{"compound": "Cs4 F13 Sc3", "space_group": "#123", "method": "r2SCAN meta-GGA", "calculated Eg (direct) [eV]": 4.60}